formula	symmetry	system	method	remark	result
bare (100) face of TiN	-	reaction [C6H4N3]* + MoCl5 → Cl* + [C6H4N3]MoCl4* at a full inhibitor layer of benzotriazole (bound by benzotriazole → C6H4N3* + ½ H2; 5.0 per nm²), surface cell area 1.78 nm², p = 10 Pa	transition-state theory on optB88-vdW//r2SCAN+rVV10	not checked against measurements; a structure isn't fully relaxed; from a constrained structure, not a true saddle; its electronic state is in doubt; the adsorbed precursor is ionized, so this holds only at about one per cell; the final products' energy is unknown; with estimated vibrations	log₁₀ of the net reaction rate per surface site (s⁻¹) at 250 °C, side reactions ignored -55.8; log₁₀ of the net reaction rate per surface site (s⁻¹) at 400 °C, side reactions ignored -43.9; log₁₀ of the net reaction rate per surface site (s⁻¹) at 550 °C, side reactions ignored -36.3
monoclinic (P21/c) Hf0.5Zr0.5O2 with Al on 12.5% of the cation sites and compensating vacancies on 3.12% of the O sites	-	clamped to the polar phase's (111) plane at 0% biaxial strain, in its own lowest orientation, one quasi-random Hf14Zr14Al4O62 cell	r2SCAN+rVV10	the monoclinic phase is strongly distorted	volume per cation 34.40 Å^3; half the trace of the in-plane stress tensor (tensile positive) 2.5 GPa
monoclinic ZrO2	P21/c	Hg on Zr's site, net spin 0 μB at charge 0 and 1 μB at charge -1, in a metastable form at charge -1	HSE06 hybrid DFT	one charge is never the lowest (negative U); such values missed their lab check	reorganization energy in charge state 0, from the optimized geometry of charge state -1 1.44 eV; Huang–Rhys factor on the q = 0 potential energy surface, starting from the q = -1 structure 85; effective harmonic phonon energy of the q = 0 potential energy curve in the 0/-1 configuration coordinate diagram 14 meV; reorganization energy in charge state -1, from the optimized geometry of charge state 0 1.22 eV; Huang–Rhys factor on the q = -1 potential energy surface, starting from the q = 0 structure 75; effective harmonic phonon energy of the q = -1 potential energy curve in the 0/-1 configuration coordinate diagram 13 meV
ZnO:Sr (P63mc, [Sr] = 1.2×10²¹ cm⁻³, 2.78% of Zn sites)	-	regular array of uncharged dopant atoms, r2SCAN-optimized cell of the undoped host, site point group 3m	r2SCAN meta-GGA	not checked against measurements	mean bond distance between the strontium atom and its first neighbours 2.308 Å; d$_{min}$(Sr–NN) 2.297 Å; largest distance from Sr to a nearest neighbor 2.342 Å; off-site displacement of the strontium atom 0.01 Å; mean nearest-neighbour distance at the substitution site in the pristine host 1.973 Å
the gas-phase reaction Ti(OMe)4(AsH3) → Ti(OMe)4 + AsH3	-	-	r2SCAN-D4//PBE0-D3(BJ)	not checked against measurements; a ligand is only loosely held	bond dissociation energy at 298 K (as an enthalpy) 9.7 kJ/mol
gas-phase reaction SbH2(NEt2) → SbH2 + NEt2	-	-	a collision-limit estimate on r2SCAN-D4//PBE0-D3(BJ)	not checked against measurements	log10 of an upper bound on the high-pressure rate constant in s⁻¹ at 200 °C -0.4; log10 of an upper bound on the high-pressure rate constant in s⁻¹ at 300 °C 2.9; log10 of an upper bound on the high-pressure rate constant in s⁻¹ at 400 °C 5.2
the gas-phase ligand exchange WOCl4 + Al(CH3)3 → WO(CH3)Cl3 + Al(CH3)2Cl	-	-	ωB97M-V//ωB97X-D3(BJ)	not checked against measurements	enthalpy change of the reaction at 298 K -76.2 kJ/mol; Gibbs free energy of reaction at 100 °C and 1 bar -81.5 kJ/mol; Gibbs free energy of reaction at 200 °C and 1 bar -83.3 kJ/mol; Gibbs free energy of reaction at 300 °C and 1 bar -85.1 kJ/mol; Gibbs free energy of reaction at 400 °C and 1 bar -87.0 kJ/mol
As dangling-bond defect (two Ga back bonds) in the near-interface region of the Al$_2$O$_3$/GaAs(001) stack with As-terminated GaAs	-	0.7 Å into the GaAs from interface 1, the upper As-terminated (001) face of GaAs against Al2O3, total charge +1, reaction: As-H + H on an anion → bare As + H2	r2SCAN + transition-state theory with a kT/h prefactor	one path at one site in one model; the bonds that change differ from those named; not checked against measurements	log10 of the backward rate constant in s⁻¹, including ZPE correction, at 125 °C -13.9; log10 of the backward rate constant in s⁻¹, including ZPE correction, at 400 °C -2.7
substitutional germanium (Ge_Zn) with additional hydrogen near the a-HfO$_2$/a-InGaZn$_4$O$_7$ heterointerface	-	distance from interface 1 into the amorphous InGaZn$_4$O$_7$: 2.3 Å	HISS	one site in one model; shallow levels aren't counted	thermodynamically stable charge state for all Fermi levels in the gap of amorphous InGaZn$_4$O$_7$ 3 e
Pt	Fm-3m	slip by 1/6[11-2] on (111), beside an intrinsic fault, as in twinning	r2SCAN meta-GGA	-	magnitude of the slip vector 1.609 Å
gas-phase dissociative electron attachment e⁻ + GaMe2I → GaMeI⁻ + CH3	-	-	ωB97M-V//ωB97X-D3(BJ)	not checked against measurements	thermochemical threshold at 0 K 1.01 eV
P21/c HfO$_2$ with 6.25% of the cations replaced by Gd, charge-balanced by O vacancies at 1.56% site concentration	-	fully relaxed Hf$_{30}$Gd$_2$O$_{63}$ supercell, one special quasi-random structure	r2SCAN+rVV10	-	mean Z* of Gd 3.93 e; mean Z* of Hf 5.11 e; mean Z* of O -2.56 e
the reaction cyclo[CCH(O)CH2CH2CCHCH2CH2]* + O* → cyclo[CCH(O)CH2CH2CCHCH2CH]* + OH* on Rh(111)	-	-	harmonic transition-state theory on r2SCAN+rVV10//rev-vdW-DF2	the same calculation in rev-vdW-DF2 missed its lab check on barriers; only an estimate, as no saddle converged; the slab's lower magnetic state isn't used	log10(k$_f$/s⁻¹) at 200 °C, per site at unit coverages 1.7; log10(k$_f$/s⁻¹) at 300 °C, per site at unit coverages 3.8; log10(k$_f$/s⁻¹) at 400 °C, per site at unit coverages 5.2; common logarithm of the rate constant of the back reaction in s⁻¹ per site, at 300 °C and unit coverages 1.8
rhombohedral AlLaO$_3$	-	point defect H$_{i}$, minimum-energy configuration at every charge state	DD-r2SCAN	rough, as the host's stress is far from linear; not checked against measurements	minimum principal component of the elastic dipole tensor, charge state +1, Fermi level at the valence band maximum (positive for expansion) 1.2 eV; middle eigenvalue of the elastic dipole tensor, charge state +1, E$_F$ at the valence band maximum (positive for lattice expansion) 2.6 eV; P$_{max}$(q = +1, E$_F$ = E$_{VBM}$), largest eigenvalue of the elastic dipole tensor (positive = expansion) 11.9 eV
titanium-doped ZrO$_2$ in the polar Pca2_1 phase, Ti on 18.8% of cation sites	-	zero stress, single Zr$_{26}$Ti$_6$O$_{64}$ SQS cell, homogeneous polarization switching with polar and spacer layers interchanged	DFT-LDA	not checked against measurements	E$_{reversed}$ − E$_{initial}$ (dopants fixed in place) -3.1 meV per formula unit; half the switched polarization along c 57.0 μC/cm2
Cd$_2$AuAg	Fm$\bar{3}$m	crystal structure from r2SCAN	r2SCAN+SOC	the lattice has imaginary phonons at 295 K in one or more functionals	ρ₀λ figure of merit in the constant-mean-free-path approximation 9.76 ×10⁻¹⁶ Ω m²